Calculated properties

We ran ωB97M-V/SMD//B3LYP-D4 with no outer waters on [Fe(C₂H₃N₃)₂(OH)(H₂O)₃]2+ in water (octahedral, sextet, ligand bound by 2 ring N, protonated at ring N ×2; ligand, in any protonation state: 1,2,4-triazole) and found that its E_HOMO is -10.736 eV, its E_LUMO (possibly a diffuse state) is -1.469 eV, its continuum solvation energy is -793.4 kJ/mol and its dipole moment in the center-of-mass frame is 7.56 D. When the reaction MoBr* + H* → Mo* + HBr* on Si-terminated hexagonal MoSi2(10-11) is calculated with optB88-vdW//rev-vdW-DF2 (remark: the same calculation in rev-vdW-DF2 missed its lab check; the saddle is mainly another motion than the bond's breaking), the activation energy relative to the separately adsorbed reactants is 2.46 eV. We ran r²SCAN on PBEsol geometries on Cu_Zr at the prismatic ⟨a⟩ edge dislocation in hexagonal zirconium in P6₃/mmc, no. 194 (Burgers vector b = 1/3⟨11-20⟩, dislocation line ∥ [0001], glide plane (11̄00), defect spacing along the line 10.2 Å) (remark: this method missed its lab check in other metals) and found that its defect–dislocation binding energy, positive for attraction is 1.09 eV. When Al(CH₃)₃ adsorption on NiAl(110) terminated by both Al and Ni, bearing 3.0 preadsorbed ethylcyclopentadienyl ligands per nm² (in-plane cell area 1.64 nm²) is calculated with RPBE//rev-vdW-DF2 (remark: the same calculation in rev-vdW-DF2 missed its lab check on clean surfaces; it may split as it lands; the clean surface's cell may differ in width; it binds differently on the clean surface), the change in E_ads with respect to the pristine surface (positive = less strongly bound) is 0.20 eV. When the gas-phase dissociation Hf(NMe2)3(OSiH3) → Hf(NMe2)3 + SiH3O is calculated with r²SCAN-D4//ωB97X-D3(BJ) (remark: not checked against measurements), the 0 K bond dissociation energy is 5.96 eV. We ran r²SCAN with HSE06 band edges on interstitial Ni in α-quartz GeO2 in P3121 (in the growth that favours it most, with chemical potentials relative to the elements of -0.22 eV for Ni) (remark: a lower state may be missing; not checked against measurements) and found that its E_f(q = +1, EF = E_VBM) is -1.79 eV, its E_f(q = 0, EF = E_VBM) is 2.92 eV and its E_f(q = -1, EF = E_VBM) is 8.34 eV. When Mg on Ti's site in Ti2AlC in P63/mmc is calculated with optB86b-vdW on r²SCAN geometries (remark: not checked against measurements), the heat of solution of magnesium (references: bulk Mg and bulk Ti) is 2.47 eV. We ran PW6B95-D3(BJ)//ωB97X-D3(BJ) on the initial complex formed between WCl₅ and H₂O₂ in the gas phase before protolytic cleavage to W(OOH)Cl₄ and HCl (doublet spin state) (remark: not checked against measurements; strong spin-orbit coupling is left out) and found that its enthalpy change from the free reactants at 298 K is -58.3 kJ/mol. When Be_Zn in sphalerite (zinc sulfide) (atoms exchanged with reservoirs of the pure elements) is calculated with r²SCAN with HSE06 band edges (remark: not checked against measurements), the defect formation enthalpy with the Fermi energy at midgap is -0.26 eV and the energetically most favorable charge state, Fermi level halfway between VBM and CBM is 0.00 e. When the band of the Si-H stretch of SiH bonded to three Si (the higher in wavenumber of 2 such; one mode per cell) at the reacting site after the step Si-H* + Hf(MeCp)2Me(OMe) → Si-Hf(MeCp)2(OMe)* + CH4 on H/Si(100)-(2×1) at 1 ML coverage (one H on each dimerized Si) (in-plane cell area of 1.2 nm²) is calculated with rev-vdW-DF2 (remark: the product may have lower forms), the vibrational frequency in the harmonic approximation is 2122 cm⁻¹. When an I atom (bonded to Ti, and to 3 Ir of the surface; one of 2 alike) of intact adsorbed TiI4 on Ir(111), with a quarter layer of O in fcc hollows (2×2) (coverage 0.98 per nm²) is calculated with r²SCAN ΔSCF on r²SCAN+rVV10 geometries (remark: its lab check passed, but had no case like this; at best metastable, as a reacted form is lower; a bond of the surface opens), the I 3d5/2 binding energy (referenced to the Fermi level, calibrated to one measured line) is 619.71 eV. We ran harmonic transition-state theory on RPBE//rev-vdW-DF2 on NH₃* dissociation to NH₂* and H* on Rh(211) with 1.7 preadsorbed methylcyclopentadienyl groups per nm² (in-plane cell area 1.78 nm²) (remark: the layer has a lower arrangement that the search missed) and found that its log10 of the forward rate coefficient in s⁻¹ at 200 °C is -1.0, its log10 of the forward rate coefficient in s⁻¹ at 300 °C is 1.3, its log10 of the forward rate coefficient in s⁻¹ at 400 °C is 2.9 and its lg(k_rev/s⁻¹) at 300 °C, site-normalised, unit coverages is -2.7.